Crystal & Method & Surface energy γ [J/m^2] & Clearing potential Δμ_clear [eV] & Phase-boundary distance [eV] & E_segr [eV] \\
\hline
Ge impurity in strained Si(001) under Sb (ε = −3%, Δμ_Sb = −0.12 eV) & VASP (PBE) & 0.466 & -0.811 & 0.69 & -0.104 \\